Formula; Space group; System; Functional; Computed energy gap [eV]
BaSrTiPbO6; Pmm2; -; HSE03; 2.32
W2TaReS8; P-6m2; -2% uniaxial strain along [11-20]; PBE+D3(BJ); 0.00